Simulation summary

Gd1 Mn1 Si1 [P4/nmm], under biaxial strain of +1% in the (100) plane, other dimensions fixed
functional: r2SCAN meta-GGA
density of states within about 0.2 eV of the Fermi energy: 0.605 states/eV per atom
spin polarisation of the electronic states near the Fermi level: -30.84 %
largest local spin magnetic moment μ$_{spin}$: 6.927 μ_B